First-principles data

## Ge$_{2}$MnRuSc [I$\bar{4}$m2, no. 119]
DFT-PBEsol results
near-Fermi-level density of states (DOS, window half-width ≈ 0.2 eV): 0.382 states/eV per atom
degree of spin polarisation around E$_{F}$: 25.18 %
maximum spin magnetic moment on a single atom: 2.710 μB

## Si [C2/m, no. 12]
DFT-HSE06 results
lowest ω$_{opt}$(Γ) (< 0 if imaginary): 101.1 cm-1

## Pb$_{2}$Se$_{2}$TeZn [I$\bar{4}$m2, no. 119]
SevenNet-0 (machine-learned potential) results
remark: without LO-TO splitting
highest optical phonon frequency at Γ: 154 cm-1

## Ca$_{4}$NiPd$_{3}$Zn$_{2}$ [C2, no. 5]
r2SCAN+rVV10 results
V/N: 20.4 Å³/atom

## BrCsF$_{6}$ [R$\bar{3}$m, no. 166], ε = +3% along [0001], all other strain components zero
DD-PBE0 results
computed band gap E$_{g}$: 7.76 eV

## Fe$_{3}$Mn$_{5}$ [Cmmm, no. 65]
DFT-PBEsol results
net magnetic moment μ: 0.00 μB/atom

## AuGeIn$_{2}$Sr [I4mm, no. 107]
DFT-PBEsol results
V/N: 24.0 Å³/atom

## NpAl2 [Fd-3m]
DFT-HSE06 results
computed band gap E$_{g}$: 0.00 eV
experimental value: band gap 0 eV (MgCu2 type, metallic, no gap)

## H$_{6}$Rb$_{2}$Si [Fm$\bar{3}$m, no. 225], under biaxial strain of -3% in the (111) plane, other dimensions fixed
DFT-r2SCAN results
strain energy: 4.736 meV/atom
mean in-plane stress σ$_{∥}$ (positive = tensile): -1.636 GPa

## S$_{4}$ScTl$_{2}$Y [P2/m, no. 10]
LDA (VWN) results
average electron effective mass: 0.80 m0

## C$_{6}$HCl$_{2}$N$_{3}$O$_{6}$ [C2, no. 5], at a pressure of 1.5 GPa
r2SCAN+D3(BJ) results
remark: doubtful
reciprocal of the direction-averaged inverse hole effective mass: 4.045 m0

## P$_{2}$Y$_{3}$ [R$\bar{3}$m, no. 166]
DFT-r2SCAN results
computed band gap E$_{g}$: 0.00 eV